DFT results

[r²SCAN] La2Co3I (space group P-3m1) (remark: the magnetic order is undecided): magnetic moment = 0.00 μB/atom
[r²SCAN] Ruddlesden-Popper Fe2Sr3O6 (space group I4/mmm, #139): magnetic moment = 0.00 μB/atom
[r²SCAN+rVV10] orthorhombic Ca4SiSBr2 (space group Imma, #74): magnetic moment = 0.00 μB/atom
[r²SCAN+rVV10] tetragonal In2AuCuTe4 (space group P-42m, #111): magnetic moment = 0.00 μB/atom
[GGA-PBE] CsLaTe2 (space group P63/mmc): magnetic moment = 0.00 μB/atom
[GGA-PBE] CeB8 (space group R-3m): magnetic moment = 0.00 μB/atom
[r²SCAN] monoclinic Na2SiSe3 (space group C2/m, #12): magnetic moment = 0.00 μB/atom
[r²SCAN] C15 Co2Lu: magnetic moment = 0.74 μB/atom
[GGA-PBE] LiNiGe2 (space group Cmcm): magnetic moment = 0.00 μB/atom
[GGA-PBE] tetragonal Ni2La2Li5N4 (space group I4/mmm, #139): magnetic moment = 0.08 μB/atom
[r²SCAN] tetragonal Hg4F9 (space group P-42m, #111): magnetic moment = 0.08 μB/atom
[r²SCAN+rVV10] rhombohedral IrRh3Mn3Sb (space group R3m, #160): magnetic moment = 1.75 μB/atom